Q: What does HSE06 on r²SCAN geometries give for an O atom (bonded to 2 Ga and 1 Zn; 3.00 Å from the defect) at an O vacancy (charge +2; the missing O was bonded to 1 In, 1 Ga and 1 Zn; nearest metals Zn at 1.7 Å, In at 2.3 Å, Ga at 2.3 Å, Ga at 3.3 Å and Zn at 3.5 Å) in amorphous InGaZnO4 of low density (4.75 g/cm³) (remark: such values missed their lab check; a learned potential made the glass)?
A: The NQCC C_Q for ¹⁷O is 4.06 MHz.